DFT results

## zircon-type hafnium(IV) silicate, N_O–N_O complex, charge -1, spin 1/2, about C1 symmetry, nucleus: Hf with 2 N at 2.03 to 2.24 Å and 6 O at 2.15 to 2.36 Å, 2.24 Å from the atom with the most spin
PBEsol on HSE06 geometries results
remark: this charge is never the stable one; the isotropic part lacks core polarization
isotropic component of the ¹⁷⁷Hf hyperfine tensor: -17.2 MHz
dipolar ¹⁷⁷Hf hyperfine coupling constant T (A∥ = a_iso + 2T): -0.60 MHz

## bare Si(111), with adatoms and rest atoms (2×2), surface Si atom (bonded to 3 Si, and to Cl of the adsorbate; 0.2 Å above the adsorbate-free surface's top heavy atom) beside reacted HCl (split into Cl (on Si) and H (on Si)), coverage 0.65 per nm²
r²SCAN ΔSCF on r²SCAN+rVV10 geometries results
remark: the real surface's full reconstruction is left out; other products may be lower
Si 2p3/2 core ionization energy (relative to the vacuum level of the surface with no adsorbate, calibrated using one experimental peak): 105.10 eV
EB(Si 2p3/2) − EB(substrate Si 2p3/2): 1.02 eV
initial-state component of the Si 2p3/2 binding energy shift with respect to the substrate line: 1.03 eV
Si 2p3/2 final-state shift vs. the substrate line: -0.01 eV

## hexagonal lanthanum sesquioxide, Si_La–Y_La complex, charge 0, spin 1/2, about Cs symmetry, nucleus: La with 7 O at 2.39 to 2.88 Å, 3.69 Å from the atom with the most spin, mean of 2 alike
HSE06 results
remark: this charge is never the stable one; the isotropic part lacks core polarization
principal ¹³⁹La hyperfine coupling of smallest magnitude: 17.2 MHz
middle eigenvalue of the ¹³⁹La hyperfine interaction tensor (ordered by absolute value): 18.3 MHz
eigenvalue of the ¹³⁹La hyperfine interaction tensor with the largest absolute value: 46.6 MHz

## cleavage of HCHO* into CH2* and O* on the (111) face of iridium predosed with 2.5 Me-amd per square nanometre, 1.61 nm² cell, Me-amd: N,N'-dimethylacetamidinate
RPBE//rev-vdW-DF2 results
remark: not checked against measurements
reaction energy at infinite separation of the adsorbed species: -0.02 eV

## F at a subsurface interstitial site of the N-terminated ε-phase TaN(10-11) surface, least tightly bound of 8 adsorbed F per cell (9.5 per nm²), incorporated at its most favorable site 2.15 to 4.3 Å into the slab, with the others kept on the surface
rev-vdW-DF2 results
remark: this method missed its lab check on pure metals
energy relative to the adsorbed state F*: 2.62 eV

## magnesium and germanium co-doped GaN, rocksalt phase, at 16.7% and 16.7% of the cation sites, respectively, σ = 0, single SQS configuration, Ga32Mg8Ge8N48
r²SCAN+rVV10 results
mean atomic charge of Ga from Bader analysis: 1.75 e
mean atomic charge of Ge from Bader analysis: 2.12 e
mean atomic charge of Mg from Bader analysis: 1.72 e
mean atomic charge of N from Bader analysis: -1.80 e

## (Al, Mo)-codoped t-HfO2 (P42/nmc) with dopants on 12.5% and 6.25% of cation sites, respectively, σ = 0, single SQS configuration, Hf26Al4Mo2O64
PBEsol results
remark: the same calculation in r2SCAN+rVV10 missed its lab check; the tetragonal cell is distorted, and is tetragonal only on average
relative energy (polar Pca2_1 phase = 0): -34.5 meV per formula unit

## reaction Mo((CH3)3CN)2(N(CH3)2)2* → Mo((CH3)3CN)2(CH3NCH2)(N(CH3)2)* + H* on Mo(321) precovered with 7.8 H per nm², in-plane cell area 1.67 nm²
harmonic transition-state theory on rev-vdW-DF2 results
remark: this method missed its lab check on clean surfaces' barriers; may be too fast, as any rise to the separated fragments isn't counted
log10(k1/s⁻¹), forward step, T = 200 °C: 7.4
log10(k1/s⁻¹), forward step, T = 300 °C: 8.4
log10(k1/s⁻¹), forward step, T = 400 °C: 9.2
log10(reaction probability per collision from the gas) at 300 °C, site blocking by the layer ignored: 0.0

## moly disilicide (MoSi2) (space group I4/mmm, No. 139), Bi in solid solution, element-rich limits at μi = μi(pure element) or where a vacancy formation energy reaches zero, other compounds neglected
RPBE on r²SCAN geometries results
remark: the same calculation in r2SCAN missed its lab check; may not be converged with the cell's size; this route is in doubt
Mo-rich equilibrium activation enthalpy of diffusion via V_Si, with its most stable site as the zero of energy: 1.34 eV
equilibrium activation energy for diffusion by the Si vacancy mechanism, relative to its most stable site (Si-rich limit): 2.03 eV

## regular Si-Si bond with added N near the interface of SiO2 on Si(001), 0.2 Å into the a-SiO2 from interface 2
HSE06 results
remark: one site in one model; the defect moves or rebonds away from this site; not checked against measurements
energy of passivation with N2 molecules as the source or sink of atoms (EF midway between the Si VBM and CBM, negative if exothermic): -0.19 eV
energy of passivation by NH3 with elimination of 3/2 H2 (EF midway between the Si VBM and CBM, negative if exothermic): 0.92 eV

## amorphous Ga-Zn oxide (Ga:Zn = 2:1), O atom (of a hydroxyl; neighbours Ga at 1.84 Å (which has 4 O), Zn at 1.89 Å (4 O); H at 0.987 Å; 0.99 Å from the defect) at interstitial H (charge +1; as a hydroxyl; nearest metals Zn at 2.4 Å, Ga at 2.5 Å, Ga at 2.8 Å, Ga at 2.8 Å and Ga at 2.9 Å)
LAK with a full core hole on r²SCAN geometries results
remark: such values missed their lab check; a learned potential made the glass; includes a lasting rearrangement of the glass
change in oxygen K-edge X-ray absorption onset energy from that of the same atom without the defect: 1.70 eV
O K-edge XAS centroid shift vs. the same atom in the defect-free structure: 1.12 eV

## monoclinic HfO2 (space group P21/c), Ti on Hf's site next to Zr on Hf's site, charge -1, spin 1/2, about C1 symmetry, nucleus: Hf with 7 O at 2.07 to 2.26 Å, 3.41 Å from the atom with the most spin
PBEsol on HSE06 geometries results
remark: hardly checked against measurements for such a metal; the isotropic part lacks core polarization
isotropic component of the ¹⁷⁷Hf hyperfine tensor: 8.48 MHz
dipolar ¹⁷⁷Hf hyperfine coupling constant T (A∥ = a_iso + 2T): -0.20 MHz

## c-Ge (Fd-3m) at a substitutional Be doping level of 3.4×10²⁰ cm⁻³ (atomic fraction 0.781%), non-SOC calculation, ordered array of neutral impurities, host at its undoped r2SCAN lattice constants, conduction band edge defined at L
TASK on r²SCAN geometries results
remark: the same calculation in HSE06 missed its lab check; the band edge that is followed isn't the host's outermost in this method
calculated hole-induced band gap change in the pristine host (jellium model, equal carrier density): 0.008 eV

## sapphire (aluminum(III) oxide), Ca_Al–Cu_i complex, charge +2, spin 1, about C1 symmetry, nucleus: Cu with 6 O at 1.87 to 1.92 Å and 1 Al at 2.27 Å, part of the defect and with the most spin
PBEsol on HSE06 geometries results
remark: transition-metal guests' couplings missed their lab check; much of the isotropic part may be the PAW potential's error; the orbital term is left out, and may be large
A_iso(⁶³Cu): -171 MHz

## amorphous mixed oxide of indium, gallium and zinc in the atomic proportions 1:4:1, O atom (neighbours Ga at 1.83 Å (which has 4 O), Ga at 1.92 Å (5 O), In at 2.12 Å (6 O); 3.65 Å from the defect) at an O vacancy (charge 0; the missing O was bonded to 1 In and 2 Ga; nearest metals In at 1.2 Å, Ga at 1.6 Å, Ga at 3.2 Å, Ga at 3.3 Å and Ga at 3.4 Å)
LAK on r²SCAN geometries results
remark: such values missed their lab check; a learned potential made the glass; includes a lasting rearrangement of the glass
¹⁷O quadrupolar coupling constant C_Q: 4.35 MHz
EFG asymmetry parameter η: 0.61

## elementary step CHCHCCHCH* + O* → CHCHCCHC* + OH* on Rh(100)
rev-vdW-DF2 results
remark: this method missed its lab check
Ea relative to separately adsorbed reactants: 0.76 eV